First-principles data

Task: estimate the PBEsol+D3(BJ) result for As₄BaMg₂Sr₂ (space group C2/m) (remark: doubtful: it includes the strain energy of another functional's geometry).
Answer: formation energy -0.97 eV/atom

Q: What does r2SCAN+rVV10 give for CoNi₂Si₄Ti₂ (space group P3m1)?
A: The formation energy is -0.62 eV/atom.

Task: estimate the PET-MAD-S 1.6 (machine-learned potential) result for GeLi₂RaTe₄ (space group I4̄2m).
Answer: formation energy -0.97 eV/atom

Task: estimate the AM05 result for GeHf₃Si₂Zr₃ (space group P6̄2m) (remark: doubtful: it includes the strain energy of another functional's geometry).
Answer: formation energy -0.70 eV/atom

Task: estimate the HSE06 result for HfMo₆Ta₅ (space group Immm) (remark: doubtful: it includes the strain energy of another functional's geometry).
Answer: formation energy -0.14 eV/atom

Task: estimate the LDA result for AgCaGaMgSe₄ (space group I4̄).
Answer: formation energy -0.91 eV/atom

Q: What does PET-OMat-S (machine-learned potential) give for MnNiS₂Se₂ (space group Cm) (remark: doubtful: it includes the strain energy of another functional's geometry)?
A: The formation energy is -0.36 eV/atom.

Q: What does MS-B86bl give for Al₇Ca₃Mg₂ (space group C2/m) (remark: doubtful: it includes the strain energy of another functional's geometry)?
A: The formation energy is -0.19 eV/atom.

Task: estimate the BEEF-vdW result for F₂NiS₆ (space group P1̄) (remark: doubtful: it includes the strain energy of another functional's geometry).
Answer: formation energy -0.51 eV/atom

Task: estimate the PBEsol result for Ta3Mo (space group C2/m).
Answer: formation energy -0.09 eV/atom

Task: estimate the WC result for La2AgCu (space group Pmc21) (remark: doubtful: it includes the strain energy of another functional's geometry).
Answer: formation energy -0.13 eV/atom

Q: What does SevenNet-0 (machine-learned potential) give for Ni₄PdSc₅ (space group P4/mmm)?
A: The formation energy is -0.60 eV/atom.

Task: estimate the r2SCAN result for GeO₄Sr₂ (space group P2₁/c).
Answer: formation energy -2.75 eV/atom

Task: estimate the rVV10 result for CaGeO₆Se (space group P312) (remark: doubtful: it includes the strain energy of another functional's geometry).
Answer: formation energy -1.65 eV/atom

Q: What does HSE06 give for MoV (space group P4/nmm) (remark: doubtful: it includes the strain energy of another functional's geometry)?
A: The formation energy is -0.11 eV/atom.

Task: estimate the TM result for Cu₃O₁₂Ru₄ (space group Im3̄) (remark: doubtful: it includes the strain energy of another functional's geometry).
Answer: formation energy -0.88 eV/atom

Q: What does HSE06 give for NbNiSi (space group Pnma)?
A: The formation energy is -0.79 eV/atom.

Task: estimate the LDA result for Cu₂GeHgS₂Te₂ (space group Pmn2₁) (remark: doubtful: it includes the strain energy of another functional's geometry).
Answer: formation energy -0.19 eV/atom

Task: estimate the PBEsol result for AgSe₄Sr₂Y (space group P2/m).
Answer: formation energy -1.57 eV/atom

Q: What does rev-vdW-DF2 give for orthorhombic CuGeO₃ (space group Pmma)?
A: The formation energy is -1.30 eV/atom.

Task: estimate the HSE06 result for MoNTa (space group P4/nmm) (remark: doubtful: it includes the strain energy of another functional's geometry).
Answer: formation energy -0.86 eV/atom

Q: What does WC give for Al₆CoRh₂Ru₃ (space group Immm) (remark: doubtful: it includes the strain energy of another functional's geometry)?
A: The formation energy is -0.79 eV/atom.

Task: estimate the r2SCAN+D3(BJ) result for AlBr₂NiTe₂ (space group P1̄) (remark: doubtful: it includes the strain energy of another functional's geometry).
Answer: formation energy -0.64 eV/atom

Q: What does HSE06 give for MgHfPt2SbAs (space group Fdd2) (remark: doubtful: it includes the strain energy of another functional's geometry)?
A: The formation energy is -1.01 eV/atom.

Task: estimate the BEEF-vdW result for AlAu₃Pd (space group C2/m) (remark: doubtful: it includes the strain energy of another functional's geometry).
Answer: formation energy -0.27 eV/atom

Q: What does r2SCAN give for Ba₂CaO₆Ru (space group Fm3̄m) (remark: not the ground state)?
A: The formation energy is -2.43 eV/atom.

Q: What does LDA give for LaAg2Zn (space group R-3m) (remark: doubtful: it includes the strain energy of another functional's geometry)?
A: The formation energy is -0.22 eV/atom.

Task: estimate the SCAN+rVV10 result for Cd₃Hg₃S₂Se₄ (space group P1) (remark: doubtful: it includes the strain energy of another functional's geometry).
Answer: formation energy -0.44 eV/atom

Task: estimate the PBEsol result for ordered Hf₀.₈Zr₀.₂Co (space group P4/mmm).
Answer: formation energy -0.37 eV/atom

Q: What does SCAN give for GeO₄Pb (space group Pnc2) (remark: doubtful: it includes the strain energy of another functional's geometry)?
A: The formation energy is -1.33 eV/atom.

Q: What does HSE06 give for AsPZr₃ (space group Cmcm)?
A: The formation energy is -1.13 eV/atom.

Task: estimate the SevenNet-0 (machine-learned potential) result for Co₂PrSi₂ (space group I4/mmm).
Answer: formation energy -0.76 eV/atom